r²SCAN predicts that tetragonal intermetallic Cs$_{2}$CuGaBi$_{2}$ (P4$_{2}$/m, No. 84) (elements: metals) (remark: another defect is cheaper) has a formation energy of the most stable exchange antisite pair of 1.04 eV.